Calculated properties

[PBEsol] Hf4Co7Ge6 [Im-3m], Ti substituting for Hf, 25% Ti: average DOS within approximately ±0.4 eV of the Fermi level = 0.501 states/eV per atom
[AM05] B1 NbC: average DOS within approximately ±0.4 eV of the Fermi level = 0.355 states/eV per atom
[r2SCAN+rVV10] Li₂ZrRh₄Bi [R3̄m, #166]: average DOS within approximately ±0.4 eV of the Fermi level = 0.305 states/eV per atom
[r2SCAN] Ti₃Co₃GeSi₂ [P6̄2m, #189]: average DOS within approximately ±0.4 eV of the Fermi level = 0.647 states/eV per atom
[PBEsol] BAlAsSb [Pmm2], neutral B vacancy, 32-atom cell: average DOS within approximately ±0.4 eV of the Fermi level = 0.204 states/eV per atom
[PBEsol] Ti₃VAl₂C₂ [P3m1, #156]: average DOS within approximately ±0.4 eV of the Fermi level = 0.448 states/eV per atom
[LDA] Ta6CN2 [P-31m]: average DOS within approximately ±0.4 eV of the Fermi level = 0.333 states/eV per atom
[PBEsol] LaCo₂C₂ [I4/mmm, #139], neutral La vacancy, 25 atoms per supercell: average DOS within approximately ±0.4 eV of the Fermi level = 0.383 states/eV per atom
[PBEsol] CaCu5-type YNi₅: average DOS within approximately ±0.4 eV of the Fermi level = 1.092 states/eV per atom, DOS spin polarization near EF = -25.93 %, largest atomic spin magnetic moment = 0.346 μ_B
[WC] Nb₃CN₂ [P6̄m2, #187], substitutional Sb on the Nb site (next to 6 N), 1-in-12 replacement: average DOS within approximately ±0.4 eV of the Fermi level = 0.384 states/eV per atom
[LDA] Sn₂S₃Te [P3m1, #156]: average DOS within approximately ±0.4 eV of the Fermi level = 0.260 states/eV per atom
[LDA] TaMoN2 [P-3m1], neutral Ta vacancy, 36-atom cell: average DOS within approximately ±0.4 eV of the Fermi level = 0.311 states/eV per atom
[optB88-vdW] TaWTe₄ [P6̄m2, #187], neutral W interstitial, 24 atoms per supercell: average DOS within approximately ±0.4 eV of the Fermi level = 0.523 states/eV per atom
[optB88-vdW] HfZrMo₄ [F4̄3m, #216], substitutional vanadium on the Zr site, 1-in-4 replacement: average DOS within approximately ±0.4 eV of the Fermi level = 0.669 states/eV per atom
[rev-vdW-DF2] Li₂RhPtGa₄ [R3̄m, #166], substitutional Pd on the Rh site, biaxially strained by +2% in the (0001) plane ({111} in cubic notation), 14.3% replaced by palladium: average DOS within approximately ±0.4 eV of the Fermi level = 0.326 states/eV per atom
[vdW-DF-cx] Mo₃ReSe₈ [Pmm2, #25], substitutional In on the Mo site (site 1 of 3), 1-in-6 replacement: average DOS within approximately ±0.4 eV of the Fermi level = 0.551 states/eV per atom